{"formula": "Y3RuAl3Sn2", "sg": "P31m", "case": "neutral Y vacancy, 27-atom cell, from the pure elements", "xc": "DFT-HSE06", "remark": "doubtful: it includes the strain energy of another functional's geometry", "defect formation enthalpy ΔH_f [eV]": 4.04}
{"formula": "PtCoGe(11-20) surface", "sg": "P3m1, trigonal", "case": "thickness t = 8.1 Å", "xc": "SevenNet-l3i5 (machine-learned potential)", "E_surf [J/m2]": 1.10}
{"formula": "Sc2S3", "sg": "C2/c, monoclinic", "case": "P-for-S substitution (PS) (site 1 of 2), substituted fraction x = 1/30", "xc": "r2SCAN+rVV10", "M_tot per cell [μ_B]": 1, "largest atomic spin magnetic moment [μ_B]": 0.524}
{"formula": "Zr5Ag", "sg": "P4/mmm, tetragonal", "case": "neutral H at an interstitial site (H_{i}), silver-rich, 24 atoms/cell", "xc": "DFT-PBEsol", "defect formation enthalpy ΔH_f [eV]": -0.78}
{"formula": "Nb5Mo4Al(1 1 0) surface", "sg": "P4/mmm, tetragonal", "case": "thickness t = 9.1 Å", "xc": "DFT-HSE06", "remark": "doubtful: it includes the strain energy of another functional's geometry", "E_surf [J/m2]": 2.65}
{"formula": "SnGeSe4", "sg": "P21/m", "xc": "HSE03", "theoretical direct band gap [eV]": 0.752}
{"formula": "Sc2PtPd", "case": "slab cut parallel to the (110) plane, t ≈ 9 Å, outermost Pd atoms replaced with Ru", "xc": "mBEEF", "remark": "doubtful", "electronic density of states near the Fermi level (within about 0.2 eV) [states/eV per atom]": 0.577}
{"formula": "Co5RuNi6Cu3", "sg": "P31m, trigonal", "xc": "PBEsol+DMFT", "maximum PM-phase persistent d-shell moment [μ_B]": 0.708, "largest instantaneous d-electron local moment [μ_B]": 1.603, "quasiparticle mass renormalisation": 1.951}
{"formula": "La5Ir2O12", "sg": "C2/m, monoclinic", "xc": "DFT-HSE06", "remark": "doubtful: a missing or small moment may come from starting with too little spin, or none", "electronic density of states near the Fermi level (within about 0.4 eV) [states/eV per atom]": 0.171}
{"formula": "ZrTaAlC(10-10) surface", "sg": "P6_3mc, hexagonal", "case": "thickness t = 8.2 Å", "xc": "DFT-r2SCAN", "electronic density of states near the Fermi level (within about 0.2 eV) [states/eV per atom]": 0.556}
{"formula": "Cu2In", "sg": "Cmcm", "case": "(001) surface, 10.7 Å film", "xc": "DFT-r2SCAN", "E_surf [J/m2]": 1.00}
{"formula": "MgSc2Zn", "sg": "P4/mmm", "case": "(110) surface, 7.0 Å film", "xc": "DFT-r2SCAN", "mean nearest-neighbour (NN) spacing [Å]": 2.893, "separation of the film's two opposite outermost atomic planes [Å]": 4.699, "shortest nearest-neighbor distance [Å]": 2.807}
{"formula": "FePt3Ga", "sg": "C2/c", "case": "(010) surface, 7.2 Å film", "xc": "HSEsol", "total magnetic moment per atom [μB/atom]": 0.87}
{"formula": "YWN3", "sg": "C2/c", "case": "(001) surface, 11.6 Å film", "xc": "DFT-HSE06", "CBM depth below vacuum [eV]": 3.60}
{"formula": "SrPtO3", "sg": "R-3, rhombohedral", "xc": "SevenNet-0 (machine-learned potential)", "single-crystal elastic constant C44 [GPa]": 32.77, "Voigt-Reuss-Hill Poisson ratio ν_VRH": 0.435, "longitudinal sound speed in the polycrystalline material [km s⁻¹]": 4.034, "polycrystalline transverse sound velocity [km s⁻¹]": 1.363, "elastic Debye temperature θ_D [K]": 189.9}
{"formula": "Rh7Co2", "sg": "P-31m, trigonal", "xc": "PBEsol+DMFT", "remark": "not the ground state", "maximum PM-phase persistent d-shell moment [μ_B]": 0.920, "largest instantaneous d-electron local moment [μ_B]": 1.733, "quasiparticle mass renormalisation": 1.660}